HfTaSi (Pnma, no. 62), same cell size and shape as HfMoSi by DFT (PBE) → mean nearest-neighbour distance 2.600 Å, mean distance between the tantalum site and the 6 closest atoms 2.643 Å
KTi2TaO6 (P4mm, no. 99), 5 GPa by r2SCAN meta-GGA (remark: not the ground state) → volume 12.0 Å³ per atom
TaNb4N5 (Cm), +1.5% biaxial strain in the (001) plane by PET-MAD-S 1.6 (machine-learned potential) → strain-induced change in total energy 8.948 meV per atom, average in-plane stress (tensile positive) 8.762 GPa
H4MgO2BrCl (Cm, no. 8) by MS2 → calculated energy gap 5.05 eV
CuO2 (Cmcm, no. 63), 20 GPa by r2SCAN+D3(BJ) → a 2.817 Å, b-axis length 9.044 Å, density 6.471 g/cm^3, mean nearest-neighbour distance 1.885 Å, shortest Cu nearest-neighbour distance 1.874 Å, longest Cu–X distance (X = first-shell neighbor) 1.970 Å
SrCaTi2O6 (Cmcm, no. 63) by DFT (PBE) → formation energy -3.15 eV atom⁻¹
WMo3Te8 (Pmm2), -1% biaxial strain in the (010) plane by rev-vdW-DF2 → strain-induced change in total energy 2.354 meV per atom, average in-plane stress (tensile positive) -1.501 GPa
CaCo2P2 (I4/mmm, no. 139) by DFT (PBEsol) → calculated energy gap 0.00 eV
Y2AlCoO6 (P-6m2, no. 187), same cell size and shape as Y2MnCoO6 by DFT (PBEsol) → electronic density of states near the Fermi level (within about 0.2 eV) 0.453 states/eV per atom, spin polarization ratio near the Fermi energy -85.45 %, largest local spin magnetic moment μ_spin 1.497 μB
Al2CO (P3m1, no. 156), same cell size and shape as Ga2CO by r2SCAN meta-GGA → mean nearest-neighbour distance 1.955 Å, mean distance between the aluminum site and the 4 closest atoms 2.005 Å
GeZrO4 (P-4m2, no. 115) by BLYP → effective mass of electrons 0.22 m_e
GaAlS3 (Cc, no. 9), (001) biaxial strain, ε = +1.5% by GW (G₀W₀@PBE) → calculated energy gap 3.65 eV
W2Mo2GeSi7 (P4mm, no. 99) by rev-vdW-DF2 → volume 13.9 Å³ per atom
In2AsSb (P-4m2) by DFT (PBE) → volume 25.8 Å³ per atom
InGaAlP3 (P3m1), -1% biaxial strain in the (0001) plane by TASK → effective mass of electrons 0.39 m_e
CdSnSSe (P4/mmm, no. 123), 2 GPa by DFT (PBE) → electronic density of states near the Fermi level (within about 0.2 eV) 0.183 states/eV per atom, average band velocity magnitude at E_F 7.375 10⁵ m/s
IrMoO5 (Amm2, no. 38) by DFT (PBE) → a 3.784 Å, b-axis length 3.944 Å, c-axis lattice parameter 12.47 Å, density 6.568 g/cm^3, mean nearest-neighbour distance 1.897 Å, shortest O nearest-neighbour distance 1.783 Å
SbTaP2I2 (P-6m2, no. 187) by PBE+D3(BJ) → a 3.822 Å, c-axis lattice parameter 12.57 Å, density 6.457 g/cm^3, mean nearest-neighbour distance 2.771 Å, shortest Ta nearest-neighbour distance 2.491 Å, longest Ta–X distance (X = first-shell neighbor) 2.491 Å
WTi2SnS8 (C2/m) by GFN1-xTB (tight binding) → volume 18.6 Å³ per atom
HfCoNiSi2 (I-4m2, no. 119) by DFT (PBE) (remark: doubtful: it includes the strain energy of another functional's geometry) → formation energy -0.71 eV atom⁻¹
BiSb5Se9, sheet, +1.6% uniaxial strain in its plane, at right angles to a shortest lattice vector by DFT (PBEsol) → calculated smallest valence-to-conduction band gap at the same k-point 0.795 eV
TaWMo2P4 (Pmm2) by RPBE → volume 15.2 Å³ per atom
MoTe2 (P21/m, no. 11), uniaxial [010] strain of +1% by r2SCAN+D3(BJ) → electronic density of states near the Fermi level (within about 0.4 eV) 0.312 states/eV per atom, strain-induced change in total energy 0.712 meV per atom, axial stress under uniaxial loading (tensile positive) 0.919 GPa
Pt2Pd2GeSi3 (Pm, no. 6) by revPBE → electronic density of states near the Fermi level (within about 0.2 eV) 0.240 states/eV per atom
In2Ga2SSe3 (P3m1, no. 156), (0001) biaxial strain, ε = -2% by PBE+D4 → strain-induced change in total energy 6.640 meV per atom, average in-plane stress (tensile positive) -2.143 GPa
LaCoPdSi2 (I-4m2) by DFT (PBEsol) → volume 16.8 Å³ per atom
Co2HfSi2 (I4/mmm, no. 139), 8 GPa by PET-MAD-S 1.6 (machine-learned potential) → volume 12.6 Å³ per atom
RhCoAl2 (P4/mmm, no. 123) by DFT-LDA → formation energy -0.89 eV atom⁻¹
cinnabar (HgS) (P3221, no. 154) by DFT-LDA → harmonic mean of the directional hole effective masses 1.200 m_e, Voigt–Reuss–Hill shear modulus 18.66 GPa, polycrystalline Young's modulus (Hill) 48.36 GPa, second-order elastic constant C11 60.48 GPa, second-order elastic constant C12 20.52 GPa; vs experiment: C11 = 35 GPa (α (cinnabar)), C12 = 7.02 GPa (cinnabar, single crystal)
Al2Ge2O5 (P-3m1, no. 164) by rev-vdW-DF2 → minimum optical phonon frequency ω_min at the Γ point (imaginary modes negative) -158.1 cm⁻¹
Nb2AsP (Imm2, no. 44) by PET-OMAD-S (machine-learned potential) → minimum optical phonon frequency ω_min at the Γ point (imaginary modes negative) 149.8 cm⁻¹
γ-Si3N4, (001) biaxial strain, ε = -1.6% by DFT (PBEsol) (remark: doubtful) → strain-induced change in total energy 8.261 meV per atom